{"formula": "model SiOCH surface (methylated a-SiO2, 2.8 Si-CH3 and 1.4 OH per nm²) bearing O-MoO2Br* formed from O-H* and MoO2Br2 with release of HBr", "case": "reaction MoO2Br* + H2 → MoHO2* + HBr, 1.45 nm² cell", "xc": "r2SCAN+rVV10", "remark": "one patch of a glass that a learned potential made; the slab may have a lower form", "d_TS(H–Br) of the bond formed in the reaction [Å]": 1.55, "d_TS(Mo–H) of the bond formed in the reaction [Å]": 1.78, "transition-state distance of the cleaved H-H bond [Å]": 1.20, "d_TS(Mo–Br) of the bond cleaved in the reaction [Å]": 3.06, "TS imaginary frequency (lower bound) [cm-1]": 120, "ΔZPE‡ relative to the separated reactants [eV]": 0.07}